Calculated properties

* Ni4GeAs3 (P6_3/mmc): r2SCAN meta-GGA heat of formation -0.3 eV per atom
* HgIn14Ge6S28 (P-1): r2SCANh heat of formation -0.6 eV per atom
* Ba3AlO5 (I4/mcm): r2SCAN meta-GGA heat of formation -2.8 eV per atom
* KBaZrNbO6 (F-43m): r2SCAN meta-GGA heat of formation -3.2 eV per atom
* SnB2O4 (R-3): r2SCAN meta-GGA heat of formation -2.1 eV per atom
* CsInF3 (Fm-3m): DFT (PBEsol) heat of formation -2.5 eV per atom
* Hf2TiO6 (C2/c): r2SCAN meta-GGA heat of formation -3.6 eV per atom
* Mg3WN4 (Pnma): r2SCAN meta-GGA heat of formation -1.1 eV per atom